First-principles data

| Crystal | Symmetry | System | Functional | Mean outward shift of the defect site's first shell of neighbours [Å] | Largest shift of a host atom [Å] |
|---|---|---|---|---|---|
| In3Rh2Hf3 | P31m, #157 | neutral hafnium-on-rhodium antisite defect, 48-atom cell | r2SCAN meta-GGA | 0.076 | 0.163 |
| TaZr2Hf3N6 | P3m1, #156 | neutral hafnium-on-zirconium antisite defect (site 2 of 2), 48-atom cell | r2SCAN meta-GGA | -0.021 | 0.021 |
| cristobalite-type germanium oxide | P41212, #92 | neutral germanium monovacancy, 24-atom cell | r2SCAN meta-GGA | -0.391 | 0.748 |
| BiMgBaH | P3m1, #156 | neutral hydrogen monovacancy, 32-atom cell | r2SCAN meta-GGA | -0.032 | 0.075 |